Simulation summary

Q: What does DFT-PBE give for GeNiPdSi (space group Pm, monoclinic) (remark: doubtful: it includes the strain energy of another functional's geometry)?
A: The E_mix (ref. Ni2GeSi and Pd2GeSi, both Pmc21) is 40.21 meV atom⁻¹.